At the HSE06+D3(BJ) level, 1T-tantalum disulfide shows a DOS within ~0.2 eV of EF of 0.391 states/eV per atom and a mean magnitude of the group velocity on the Fermi surface of 6.604 10⁵ m/s.
At the DFT (LDA) level, PbGe [Imm2, orthorhombic] shows a DOS within ~0.2 eV of EF of 0.246 states/eV per atom.